At the HSE06 level, a pair made of zirconium replacing aluminum and interstitial hydrogen (Zr_Al–H_i) in w-AlN (charge -1, spin 1/2, about Cs symmetry, nucleus: N with 3 Al at 1.84 to 1.85 Å and 1 Zr at 2.20 Å, 2.2 Å from the atom with the most spin) shows a ¹⁴N HFC principal value Aii (lowest in magnitude) of 1.62 MHz, an intermediate-magnitude principal value of the ¹⁴N hyperfine tensor of -2.70 MHz, a largest-magnitude principal value of the ¹⁴N hyperfine tensor of -2.86 MHz and a core-polarization contribution to the ¹⁴N isotropic hyperfine coupling constant of -0.82 MHz.